Calculated properties

Cd2PbSeS2 (Cm, #8)
functional: MS1
effective mass of electrons: 0.48 m_e

CuMgP (P4/nmm, #129)
functional: r²SCAN
harmonic mean of the directional hole effective masses: 0.197 m_e
relative total energy (F-43m phase taken as zero): -31.89 meV/atom